Task: estimate the r2SCAN+U result for Li2MnNpO6 in P1.
Answer: net magnetization 0.43 T

Q: What does r2SCAN+U give for RbKCrO3 in P-1?
A: The net magnetization is 0.24 T.

Task: estimate the r2SCAN result for Ni2Pd6Zn in Fmmm.
Answer: net magnetization 0.29 T and spin polarization P at the Fermi energy -64 %

Q: What does r2SCAN+U give for GaVO3 in Pnma?
A: The net magnetization is 0.47 T.

Q: What does r2SCAN+rVV10 give for NaLaUS4 in Imma?
A: The net magnetization is 0.11 T.

Q: What does r2SCAN give for Ti2CrNiIr2Al2 in P-4m2?
A: The net magnetization is 0.10 T and the spin polarization P at the Fermi energy is -2 %.

Task: estimate the r2SCAN result for NaNiMnSe3 in P21/m.
Answer: net magnetization 0.21 T and spin polarization P at the Fermi energy 64 %

Task: estimate the r2SCAN result for Sc2Mg2InGa in P-6m2.
Answer: net magnetization 0.019 T and spin polarization P at the Fermi energy -22 %

Q: What does r2SCAN give for Cu2F3 in Imm2?
A: The net magnetization is 0.19 T and the spin polarization P at the Fermi energy is -100 %.

Q: What does r2SCAN+rVV10 give for LiPaBr4 in C2/m?
A: The net magnetization is 0.13 T.

Task: estimate the r2SCAN+U result for MgCr3(SO4)6 in P1.
Answer: net magnetization 0.21 T

Task: estimate the r2SCAN result for CuAu2F8 in P21/c.
Answer: net magnetization 0.077 T

Q: What does r2SCAN give for FeNi4Rh in Amm2?
A: The net magnetization is 1.16 T and the spin polarization P at the Fermi energy is -63 %.

Q: What does r2SCAN give for K3Ca2NpO6 in C2/m?
A: The net magnetization is 0.12 T.

Q: What does r2SCAN give for USeF in P-6m2?
A: The net magnetization is 0.57 T and the spin polarization P at the Fermi energy is 84 %.

Q: What does r2SCAN+U give for SrGa2UBr8 in P2/m?
A: The net magnetization is 0.052 T.

Task: estimate the r2SCAN result for Mn3Fe in P4/mmm.
Answer: net magnetization 1.31 T and spin polarization P at the Fermi energy -24 %

Q: What does r2SCAN give for Rb3PuO4(OH)2·H2O in P21/c?
A: The net magnetization is 0.054 T.

Task: estimate the r2SCAN result for Co5NiPt2 in Pbam.
Answer: net magnetization 1.36 T and spin polarization P at the Fermi energy -66 %

Task: estimate the r2SCAN result for Co2PdPtSi2 in P4mm.
Answer: net magnetization 0.079 T and spin polarization P at the Fermi energy -34 %

Q: What does r2SCAN give for HfCrB4 in Pbam?
A: The net magnetization is 0.27 T and the spin polarization P at the Fermi energy is 24 %.

Task: estimate the r2SCAN+rVV10 result for C8H20Cl4MoO2 in P21/c.
Answer: net magnetization 0.066 T

Task: estimate the r2SCAN+U result for Li4MgMnO6 in C2.
Answer: net magnetization 0.11 T and spin polarization P at the Fermi energy 100 %

Task: estimate the r2SCAN result for Rb2KYbF6 in P21/c.
Answer: net magnetization 0.060 T